{"formula": "ZrTi4", "sg": "I4/m", "xc": "EAM (force field)", "Voigt–Reuss–Hill shear modulus [GPa]": 31.19, "Young's modulus (Voigt–Reuss–Hill average) [GPa]": 84.63, "C11 [GPa]": 131.6, "C12 [GPa]": 73.99, "C13 [GPa]": 90.01, "C33 [GPa]": 115.0}
{"formula": "CaRuCoSi2", "sg": "I-4m2", "case": "Pt substituting for Co, 1 in 5", "xc": "PBEsol", "average DOS within approximately ±0.4 eV of the Fermi level [states/eV per atom]": 0.477}
{"formula": "zinc selenide (ZnSe)", "sg": "No. 160", "case": "(11-20) surface, thickness t = 10.0 Å", "xc": "HISS", "E_vac − E_VBM [eV]": 6.69, "lab value": "ZnSe (F-43m): ionisation energy = 6.7 eV (approximate value)"}
{"formula": "Sc4Ru3In", "sg": "No. 123", "xc": "r²SCAN", "unit-cell parameter a [Å]": 4.580, "c-axis lattice parameter [Å]": 6.731}
{"formula": "potassium hexachloromanganate(IV) (K2MnCl6)", "sg": "No. 225", "case": "point defect Se_Cl, 1 of 24 replaced", "xc": "r²SCAN", "unit-cell parameter a [Å]": 9.693, "mean dopant–nearest-neighbour distance [Å]": 2.404, "volumetric strain based on volume per atom [%]": 0.582}
{"formula": "Cu2CdGeS4", "sg": "I-42m", "case": "neutral Cu-on-Cd antisite, 32-atom cell, from the pure elements", "xc": "LDA", "remark": "doubtful: it includes the strain energy of another functional's geometry", "formation energy [eV]": 1.08}
{"formula": "La4AsTe7", "sg": "No. 115", "case": "point defect As_i×, pure-element reservoirs, 24-atom supercell", "xc": "HSE06", "remark": "doubtful: it includes the strain energy of another functional's geometry", "formation energy [eV]": 3.40}
{"formula": "ordered Hg0.4Zn0.6Te (010) surface", "sg": "No. 8", "case": "thickness t = 8.8 Å", "xc": "PBEsol", "surface energy γ [J/m2]": 0.25}
{"formula": "MgLaGa2Al (100) surface", "sg": "No. 119", "case": "thickness t = 10.8 Å", "xc": "rev-vdW-DF2", "work function [eV]": 4.02}
{"formula": "Ti2MnIn", "sg": "P4/mmm", "case": "(110) surface, 8.5 Å film", "xc": "HSE06", "average DOS within approximately ±0.2 eV of the Fermi level [states/eV per atom]": 0.339}
{"formula": "ordered Ga0.25Al0.75P0.25As0.75", "sg": "No. 38", "case": "point defect Sn_As (next to 4 Al), 1 of 18 replaced", "xc": "AM05", "calculated largest eigenvalue gap in the neighborhood of the Fermi level [eV]": 0.693, "calculated E_LUMO − E_HOMO [eV]": 0.000}
{"formula": "TaMo7 (10-10) surface", "sg": "No. 166", "case": "thickness t = 6.4 Å", "xc": "r2SCAN+D3(BJ)", "work function [eV]": 4.02}
{"formula": "W3Mo4", "sg": "No. 139", "xc": "MS-PBEl", "average DOS within approximately ±0.4 eV of the Fermi level [states/eV per atom]": 0.546}
{"formula": "PtAuAl4", "sg": "P4/mmm", "case": "neutral Al vacancy, 24-atom cell", "xc": "r²SCAN", "average outward displacement of the defect's nearest neighbors [Å]": 0.008, "largest displacement magnitude among host-lattice atoms [Å]": 0.088}
{"formula": "YInV2O8", "sg": "No. 119", "xc": "HISS", "calculated minimum direct band gap [eV]": 5.049, "reciprocal of the direction-averaged inverse hole effective mass [m_0]": 3.824}
{"formula": "W2BC2", "sg": "No. 44", "xc": "PBEsol", "formation energy per atom [eV per atom]": 0.38}
{"formula": "LiNbO3-type zinc metatitanate", "sg": "No. 161", "case": "point defect Pd_Ti, 1 of 8 replaced", "xc": "vdW-DF2", "remark": "doubtful: it includes the strain energy of another functional's geometry", "substitutional energy [eV]": 8.88}
{"formula": "FeCo4Ni4 (001) surface", "sg": "No. 139", "case": "thickness t = 3.5 Å", "xc": "PET-OMat-S (machine-learned potential)", "surface energy γ [J/m2]": 2.44}
{"formula": "WMo2Co2 (110) surface", "sg": "No. 107", "case": "thickness t = 10.9 Å", "xc": "PBEsol", "remark": "doubtful", "work function [eV]": 4.92}
{"formula": "dinickel germanide (Ni2Ge)", "sg": "No. 194", "case": "point defect Zn_Ge, 1 of 12 replaced", "xc": "TM", "remark": "doubtful: it includes the strain energy of another functional's geometry", "substitutional energy [eV]": 0.47}
{"formula": "L12 FePt3", "sg": "Pm-3m", "xc": "HSE06", "calculated band-gap energy [eV]": 0.00}
{"formula": "ordered Hf0.5Ti1.5CN (110) surface", "sg": "No. 99", "case": "thickness t = 8.7 Å", "xc": "PBEsol", "average DOS within approximately ±0.2 eV of the Fermi level [states/eV per atom]": 0.229}
{"formula": "Sc2Fe4SiGeC2", "sg": "Amm2", "xc": "rSCAN", "average DOS within approximately ±0.4 eV of the Fermi level [states/eV per atom]": 0.815}
{"formula": "Mg2Rh3In", "sg": "Cmmm", "case": "(100) surface, 11.0 Å film", "xc": "r²SCAN", "calculated band-gap energy [eV]": 0.00}